{"formula": "beta-Si3N4", "sg": "P63/m", "case": "Au migration by the interstitial mechanism, path: the lowest for long-range travel along one line, charge -1", "xc": "r²SCAN", "remark": "not checked against measurements", "lowest principal value of the elastic dipole difference, saddle point minus orientation-averaged ground state (positive = expansive) [eV]": -1.7, "intermediate principal component of the activation elastic dipole, saddle point minus orientation-averaged ground state (positive if it expands the crystal) [eV]": 0.1, "max. principal value of the migration dipole tensor, transition state minus orientational average of the ground state (> 0 for expansion) [eV]": 0.1}
{"formula": "AlB2-type CaGa2", "sg": "P6/mmm", "case": "r2SCAN structure", "xc": "r2SCAN + spin-orbit coupling", "remark": "the lattice has imaginary phonons at 295 K in one or more functionals", "ρ₀λ product along a (constant mean free path approximation) [×10⁻¹⁶ Ω m²]": 16.6, "ρλ along the c axis at constant λ [×10⁻¹⁶ Ω m²]": 15.9, "constant-mean-free-path ρλ (harmonic mean over the three principal axes) [×10⁻¹⁶ Ω m²]": 16.3}
{"formula": "clean C54-TiSi2(001)", "case": "reaction [C2H3O2]* + Ru(tmm)(CO)3 → [C2H3O2]Ru(tmm)(CO)2* + CO (Ru(tmm)(CO)3 = tricarbonyl(trimethylenemethane)ruthenium) at a full inhibitor layer of acetic acid (bound by AcOH → C2H3O2* + H*; 3.2 per nm²), less one molecule per cell,, slab cell with a surface area of 1.57 nm²", "xc": "rev-vdW-DF2//r2SCAN+rVV10", "remark": "not checked against measurements; an unconfirmed saddle; its electronic state is in doubt; the slab has a lower form", "surface reaction barrier starting from the adsorbed state [eV]": 1.16}
{"formula": "the gas-phase reaction NbCl4 → NbCl3 + Cl", "xc": "PBE0-D3(BJ)", "remark": "not checked against measurements", "reaction enthalpy ΔrH at T = 298 K [kJ mol⁻¹]": 402.4, "ΔS_reaction (T = 298 K, P = 1 bar) [J/(mol K)]": 142}